Crystal, Symmetry, Functional, Result
CuPd6Ti5, "Immm, #71", DFT-r2SCAN, distance between the nearest titanium and palladium atoms 2.68 Å; distance between the nearest palladium and copper atoms 2.69 Å; shortest Ti–Ti distance 2.78 Å
BGaLi2S4, "I-4, #82", DFT-r2SCAN, distance between the nearest boron and sulfur atoms 1.94 Å; distance between the nearest gallium and sulfur atoms 2.28 Å; distance between the nearest lithium and sulfur atoms 2.38 Å